First-principles data

When He at a vacancy trap on the Rh sublattice of RhAl intermetallic in Pm$\bar{3}$m is calculated with r²SCAN+rVV10 on rescaled r²SCAN geometries (remark: not checked against measurements), the log10 of the vacancy concentration per host atom required to trap 50% of the He at 100 °C is -54.1, the log10 of the vacancy concentration per host atom required to trap 50% of the He at 400 °C is -29.6 and the log10 of the vacancy concentration per host atom required to trap 50% of the He at 800 °C is -18.3.
When He bound to a monovacancy in Ta in P4$_{2}$/mnm (energetically most favorable Ta site) is calculated with RPBE on rescaled r²SCAN geometries (remark: not checked against measurements), the log10 of the vacancy concentration per host atom required to trap 50% of the He at 100 °C is -21.3, the log10 of the vacancy concentration per host atom required to trap 50% of the He at 400 °C is -12.0 and the log10 of the vacancy concentration per host atom required to trap 50% of the He at 800 °C is -7.6.
When He trapped at a vacancy of N in Ta2N in P-31m (the lowest of the inequivalent N sites) is calculated with RPBE on rescaled r²SCAN geometries (remark: not checked against measurements), the log10 of the vacancy concentration per host atom required to trap 50% of the He at 100 °C is -15.1, the log10 of the vacancy concentration per host atom required to trap 50% of the He at 400 °C is -8.5 and the log10 of the vacancy concentration per host atom required to trap 50% of the He at 800 °C is -5.3.
When He at a vacancy trap on the Al sublattice of TiAlN$_{2}$ (titanium aluminum nitride) in I4$_{1}$/amd is calculated with r2SCAN (remark: not checked against measurements; the lone vacancy reconstructs, with one Ti atom moved from its own site to a site of Al), the log10 of the vacancy concentration per host atom required to trap 50% of the He at 100 °C is -54.3, the log10 of the vacancy concentration per host atom required to trap 50% of the He at 400 °C is -30.1 and the log10 of the vacancy concentration per host atom required to trap 50% of the He at 800 °C is -18.9.